First-principles data

| Crystal | Theory | Energy relative to the P-4m2 order [meV/atom] |
|---|---|---|
| CuPt-ordered AsGa₂P | MACE-MPA-0 (machine-learned potential) | 1.220 |